HISS run on Y5Ni2Sn (Fmmm), neutral Y vacancy (14-fold site), 32-atom cell finished: electronic density of states near the Fermi level (within about 0.4 eV) = 0.747 states/eV per atom